Computed values

Calculations on the (010) face of Ga2CuRh (P2_1, No. 4) with r²SCAN+rVV10 yield a surface energy σ of 1.62 J/m^2.
Calculations on the (130) face of CO2TeF6 (Cmmm, No. 65) with r²SCAN+rVV10 yield a surface energy σ of 0.12 J/m^2.
With r2SCAN meta-GGA, we obtain for the (110) face of GaHoO3 (Ia-3, No. 206) a surface energy σ of 1.51 J/m^2.
With r²SCAN+rVV10, we obtain for the (0001) surface of 2H-VTe2 (P63/mmc) a surface energy σ of 0.18 J/m^2.
With r2SCAN meta-GGA, we obtain for the (101) face of RhYGeO5 (Pbam, No. 55) a surface energy σ of 1.58 J/m^2.
With r²SCAN+rVV10, we obtain for the (001) surface of Y2BeTe4 (Pnma) a surface energy σ of 0.53 J/m^2.
Calculations on the (01-12) face of Sn2HgNa2F12 (R-3, No. 148) with r²SCAN+rVV10 yield a surface energy σ of 0.39 J/m^2.
With r2SCAN meta-GGA, we obtain for the (201) face of CaK3HP2O8 (C2/m, No. 12) a surface energy σ of 0.54 J/m^2.